Computed values

compound	space group	system	method	E_f [eV]
trigonal RaSr2S3 (radium strontium sulfide)	P-3m1	neutral S vacancy (next to 6 Sr), supercell size: 24 atoms, reference: pure elements	r2SCAN+D3(BJ)	5.6